We ran vdW-DF2 on (bis(trimethylsilyl)amido)diethylindium adsorbed on bare Cu(111) (0.67 intact molecules per nm²) and found that its shortest bond from adsorbate N to surface Cu is 2.13 Å.